DFT results

monoclinic HfO2 (P21/c) by evGW0@PBEsol -> calculated band gap 5.99 eV [observed: band gap = 5.7 eV (monoclinic)]
GeSb2Se2Te2 (R-3m), -2% biaxial strain in the (10-10) plane by r²SCAN -> calculated band gap 0.00 eV